Simulation summary

Formula  Case  Method  Remark  Result
BH2OC(CH3)(CHC(CH3)(O))/Mo(321)  -  rev-vdW-DF2  -  length of the longest O-C bond within the adsorbed species 1.45 Å; maximum C-C bond length within the adsorbate 1.52 Å
Al(hfac)I2 adsorbed on Al-terminated θ-CuAl2(001)  hfac: hexafluoroacetylacetonate  rev-vdW-DF2  an adsorbate has partly split; some starts fell apart, so it may be short-lived  length of the longest O-C bond within the adsorbed species 1.46 Å; maximum C-C bond length within the adsorbate 1.52 Å; length of the longest C-F bond within the adsorbed species 1.37 Å
AlH2(hfac) adsorbed on Rh(111)  hfac: hexafluoroacetylacetonate  rev-vdW-DF2  some starts fell apart, so it may be short-lived  length of the longest O-C bond within the adsorbed species 1.41 Å; maximum C-C bond length within the adsorbate 1.53 Å; length of the longest C-F bond within the adsorbed species 1.36 Å